rVV10 predicts that SnGe3Se3Te [Pm, No. 6] has an electron effective mass m* of 0.27 m₀. PBE0@PBE gives a 2D form of CdSeMoO6 an ionization energy of 10.04 eV. DFT (PBEsol) predicts that MoTiCr2N4 [P2/m, No. 10] has a net magnetic moment μ of 0.50 μB/atom. DFT (PBE) predicts that Ga3PAs2 [Imm2, No. 44] has a lowest Γ-point phonon frequency excluding acoustic modes (imaginary reported as negative) of 77.15 1/cm. DFT-LDA gives AlYO3 [P3m1] a hole effective mass (harmonic mean over directions) of 1.303 m₀. DFT (PBE) gives fluorite-type AuGa2 a lowest Γ-point phonon frequency excluding acoustic modes (imaginary reported as negative) of 132.1 1/cm. WC predicts that Ta2NbC3 [P-6m2, No. 187] (uniaxial strain ∥ [0001]: -3%) has a DOS within ~0.4 eV of EF of 0.405 states/eV per atom. DFT (PBEsol) predicts that Mn3Co3Sn2 [P4mm, No. 99] (uniaxial strain ∥ [100]: +1.5%) (remark: not the ground state) has a net magnetic moment μ of 1.35 μB/atom.